Simulation summary

We ran transition-state theory on ωB97M-V//r2SCAN+rVV10 on the etch step (*Si)2(*SiH)SiH + H2O(g) + NH3(g) → (*Si)2(*SiH)Si(OH) + H2(g) + NH3(g) (H2O replacing H, with NH3 as the proton's relay) on Si(100)-(2×1):H with one H on each dimer atom (cell area 1.18 nm²) (remark: r2SCAN+rVV10 missed its lab check on barriers; the saddle may be that of another motion) and found that its log10 k_ads→TS (s⁻¹) at 25 °C, adsorbed state as reactant is -4.6, its log10 k_ads→TS (s⁻¹) at 250 °C, adsorbed state as reactant is 1.8 and its log10 k_ads→TS (s⁻¹) at 600 °C, adsorbed state as reactant is 5.2. We ran transition-state theory on rev-vdW-DF2//r2SCAN+rVV10 on the reaction O-Hf(NEtMe)2(OH)* + H2O → O-Hf(NEtMe)(OH)2* + HNEtMe (co-reactant's ligand exchange; following O-H* + Hf(NEtMe)4 → O-Hf(NEtMe)3* + HNEtMe and then O-Hf(NEtMe)3* + H2O → O-Hf(NEtMe)2(OH)* + HNEtMe; the grafted Hf is bonded to one O and one OH of the surface) on α-cristobalite SiO2(101) with 4.9 single silanols per nm² (1.63 nm² cell) (remark: r2SCAN+rVV10 missed its lab check on barriers; a lower path may exist) and found that its log10 k_ads→TS (k in s⁻¹) at 300 °C is 8.1 and its log10 k_ads→TS (k in s⁻¹) at 400 °C is 8.7. When the reaction Si2H5* + H* → SiH2* + SiH4(g) (elimination from an adsorbed fragment; the group's SiH3 leaves with the other site's H, and its Si atom bonds to that site) at two bonded surface atoms (Ge-Si2H5 and Ge-H) on otherwise hydrogen-terminated Si(110) surface (simulation cell of area 1.25 nm²) is calculated with transition-state theory on HSE06-D3(BJ)//r2SCAN+rVV10 with a CCSD(T) cluster correction (remark: not checked against measurements; a lower path may exist), the log10 of the barrier-crossing rate constant (k in s⁻¹) at 400 °C is -6.7, the log10 of the barrier-crossing rate constant (k in s⁻¹) at 600 °C is -1.9, the log10 of the barrier-crossing rate constant (k in s⁻¹) at 800 °C is 1.1 and the log10 of the barrier-crossing rate constant (k in s⁻¹) at 1000 °C is 3.1.